{"formula": "Ag4Br3Cl", "sg": "Pm-3m", "xc": "GFN1-xTB (tight binding)", "energy of mixing from AgCl and AgBr in the Fm-3m structure [meV/atom]": -4.794}
{"formula": "Ag2BrCl", "sg": "P4/mmm", "xc": "LDA (VWN)", "remark": "doubtful: it includes the strain energy of another functional's geometry", "energy of mixing from AgCl and AgBr in the Fm-3m structure [meV/atom]": 6.934}